We ran PBEsol on HSE06 geometries on the hydrogen-hydrogen pair (H_i–H_i) in rutile titanium dioxide (charge 0, spin 1, about C1 symmetry, nucleus: Ti with 6 O at 1.99 to 2.04 Å, 7.49 Å from the atom with the most spin) (remark: hardly checked against measurements for such a metal; much of the isotropic part may be the PAW potential's error; the orbital term is left out, and may be large) and found that its isotropic part of the ⁴⁷Ti hyperfine tensor is 5.66 MHz.